First-principles data

DFT-r2SCAN gives Au₂PdZn₅ [No. 139] (remark: metallic, and in good metals electrons carry most of the heat) a bulk over shear modulus of 4.37, a longitudinal sound speed of 3.84 km/s, a transverse sound speed of 1.61 km/s, a mean sound speed of 1.82 km/s, a Debye temperature of 220 K and a minimum lattice thermal conductivity of 0.65 W/(m K).
DFT-r2SCAN gives Fe₅IrRh₄ [No. 123] a magnetic moment of 2.21 μB per atom.
r2SCAN+rVV10 gives SrInP [Pnma] a mean Bader basin volume (Sr) of 20.3 Å³, a mean Bader basin volume (In) of 26.4 Å³ and a mean Bader basin volume (P) of 35.2 Å³.
r2SCAN+rVV10 gives AgAuSn2Se4 [Fmm2] a formation energy of -0.18 eV per atom.
r2SCAN+rVV10 predicts that AsPaS₄ [No. 5] has a mean Bader charge (Pa) of 2.32 e, a mean Bader charge (As) of 0.94 e and a mean Bader charge (S) of -0.82 e.
r2SCAN+U+rVV10 shifted to the HSE06 gap gives GaTiSnCl6 [C2] a refractive index at long wavelengths of 2.04, an electronic permittivity of 4.17, a refractive index at 589 nm of 2.15, a birefringence at long wavelengths of 0.165, a birefringence at 589 nm of 0.224 and an onset of direct absorption at 1 per μm of 2.58 eV.
r2SCAN+rVV10 gives C₁₂H₂₃N₂P [No. 36] an electrons per atom (filled shells, C 2p) of 3.0, a band centre from the valence band top (filled shells, C 2p) of -4.63 eV, an electrons per atom (filled shells, H 1s) of 0.6, a band centre from the valence band top (filled shells, H 1s) of -4.74 eV, an electrons per atom (filled shells, P 3p) of 2.7 and a band centre from the valence band top (filled shells, P 3p) of -2.26 eV.
r2SCAN+SOC predicts that BiCl₈TlZn₂ [No. 148] has a valence spin splitting of 0.00 meV, a valence spin splitting coefficient α of 0.00 eV Å, a conduction spin splitting of 0.00 meV and a conduction spin splitting coefficient α of 0.00 eV Å.
r2SCAN+rVV10 predicts that O₂Te₄V₃ [No. 12] has a states at the Fermi level of 0.48 per eV per atom.
DFT-r2SCAN gives BaO₆RhTa [No. 149] a bulk over shear modulus of 2.79, a longitudinal sound speed of 4.76 km/s, a transverse sound speed of 2.34 km/s, a mean sound speed of 2.63 km/s, a Debye temperature of 315 K and a minimum lattice thermal conductivity of 0.85 W/(m K).
DFT-r2SCAN gives Ga₃SrY [No. 63] an electrons per atom (filled shells, Y 4d) of 1.9, a band centre from the Fermi level (filled shells, Y 4d) of -1.89 eV, an electrons per atom (filled shells, Ga 4s) of 1.1, a band centre from the Fermi level (filled shells, Ga 4s) of -6.61 eV, an electrons per atom (filled shells, Ga 4p) of 2.6 and a band centre from the Fermi level (filled shells, Ga 4p) of -2.31 eV.
DFT-r2SCAN gives ZrPd7Au4 [P-1] a formation energy of -0.36 eV per atom.
DFT-r2SCAN predicts that O₆Sr₂VY [No. 12] has a hole mass (along b) of 2.1 m_e, a hole mass (at 2° from c) of 2.2 m_e and a hole mass (at 2° from the normal to the bc plane) of 6.6 m_e.
DFT-r2SCAN gives IrTa [No. 11] an electrons per atom (filled shells, Ta 5d) of 3.9, a band centre from the Fermi level (filled shells, Ta 5d) of -3.09 eV, an electrons per atom (filled shells, Ir 5d) of 7.9 and a band centre from the Fermi level (filled shells, Ir 5d) of -3.54 eV.
DFT-r2SCAN predicts that Fe₄Sb₁₂Sn [No. 204] has a states at the Fermi level per eV per atom of its element (Fe 3d) of 0.43, a states at the Fermi level per eV per atom of its element (Sn 5s) of 0.048, a states at the Fermi level per eV per atom of its element (Sn 5p) of 0.52, a states at the Fermi level per eV per atom of its element (Sb 5s) of 0.023 and a states at the Fermi level per eV per atom of its element (Sb 5p) of 0.14.
DFT-r2SCAN predicts that BiHf₄P₂Sb [No. 187] has a states at Fermi level with spin-orbit coupling of 0.20 per eV per atom.